Calculated properties

compound, case, method, remark, lower limit of log10 r_uptake(Mo(110)) − log10 r_uptake(HfO₂) at 150 °C, lower limit of log10 r_uptake(Mo(110)) − log10 r_uptake(HfO₂) at 250 °C, "upper bound on log10 of the uptake-rate ratio, Mo(110) to HfO₂, at 150 °C", "upper bound on log10 of the uptake-rate ratio, Mo(110) to HfO₂, at 250 °C"
bare Mo(110) vs. a-HfO₂ (6.7 OH/nm²), "initial uptake of (cyclopentadienyl)indium with no inhibitor, 10 Pa precursor partial pressure", transition-state theory on optB88-vdW//r²SCAN+rVV10 (no better than guessing on published processes), "r2SCAN+rVV10 missed its lab check on sticking probabilities; first steps on ideal surfaces, not a film's selectivity; one patch of a glass that a learned potential made; the limits are for a further step that takes 1 s or no time; this approach missed its lab check on selectivity; uptake on Mo(110) may be too high", 0.7, 1.3, 1.9, 2.3